Computed values

Calculations on a thin (110)-oriented layer of LiPd$_2$Sn (about 9 Å thick, with Hf for the outermost Sn) with DFT (r2SCAN) (remark: doubtful) yield a density of states N(E) averaged over approximately E$_F$ ± 0.2 eV of 0.461 states/eV per atom.
With DFT (PBEsol), we obtain for a neutral Cu-on-Ru antisite in RuCuAg (space group I4mm) (27-atom cell) a density of states N(E) averaged over approximately E$_F$ ± 0.4 eV of 0.798 states/eV per atom.
With DFT (PBEsol), we obtain for CGeSi$_2$ (space group P3m1) a density of states N(E) averaged over approximately E$_F$ ± 0.4 eV of 0.219 states/eV per atom.
Calculations on the (110) surface of NbVO4 (space group I41md) (9.4 Å film) with DFT (PBEsol) yield an E$_{vac}$ − E$_F$ of 5.27 eV.
Calculations on GeSi$_2$ (space group P$\bar{3}$m1) with WC yield a calculated widest DOS gap near the Fermi level E$_F$ of 0.293 eV and a calculated energy of the lowest unoccupied state relative to the highest occupied state of 0.293 eV.
Calculations on CoIr$_2$ (space group P$\bar{3}$m1) with DFT (PBEsol) (remark: doubtful) yield a magnetic moment of 0.48 Bohr magnetons per atom.
With DFT (LDA), we obtain for Bi substituting for V in WVS3Se (space group P3m1) (1 in 4) a density of states N(E) averaged over approximately E$_F$ ± 0.4 eV of 0.407 states/eV per atom, a spin polarization P close to the Fermi level of 0.49 %, a net spin magnetization integrated over the cell of 0.127 μB and a largest local magnetic moment (spin contribution) of 0.041 μB.
Calculations on a neutral Sn vacancy in SnZnSe2 (space group R3m) (28-atom cell) with PBE+D3(BJ) yield a calculated widest DOS gap near the Fermi level E$_F$ of 0.662 eV and a calculated energy of the lowest unoccupied state relative to the highest occupied state of 0.000 eV.
Calculations on a nanosheet of F$_3$HTl$_4$ with DFT (PBE) yield a ΔH$_f$ of -1.22 eV/atom.
Calculations on the (100) surface plane of Ge$_2$LaPd$_2$ (space group I4/mmm) (8.7 Å film) with DFT (PBE) yield a density of states N(E) averaged over approximately E$_F$ ± 0.2 eV of 0.624 states/eV per atom.
With HSE06+D3(BJ), we obtain for substitutional F on the O site (7-fold site) in Cs$_2$O$_8$RbTa (space group I$\bar{4}$2m) (1 in 16) a calculated widest DOS gap near the Fermi level E$_F$ of 3.853 eV, a calculated energy of the lowest unoccupied state relative to the highest occupied state of 1.096 eV, a net spin magnetization integrated over the cell of 1 μB and a largest local magnetic moment (spin contribution) of 0.305 μB.
With SCAN, we obtain for ZnSnO$_3$ (zinc tin trioxide) (space group C2/m) (remark: doubtful: it includes the strain energy of another functional's geometry) a ΔH$_f$ of -1.79 eV/atom.
With PW91, we obtain for a thin (10$\bar{1}$0)-oriented layer of Ti (titanium) (about 13 Å thick, with Ta for the outermost Ti) a density of states N(E) averaged over approximately E$_F$ ± 0.2 eV of 1.415 states/eV per atom.
Calculations on NbSSe (space group P63mc) with SCAN yield a density of states N(E) averaged over approximately E$_F$ ± 0.2 eV of 0.874 states/eV per atom.
With PET-MAD-S 1.6+D3(BJ) (machine-learned potential), we obtain for P substituting for S in MoSSe (space group R3m) (under -3% of biaxial strain in the (0001) plane (on the ordered crystal's own axes), 1 in 12) a substitutional energy of 1.36 eV.
Calculations on a neutral Al vacancy (site 2 of 6) in Al6P5As (space group Pm) (24-atom cell) with DFT (PBEsol) yield an average outward breathing displacement of the defect's nearest neighbours of -0.013 Å and a maximum atomic displacement in the host lattice of 0.106 Å.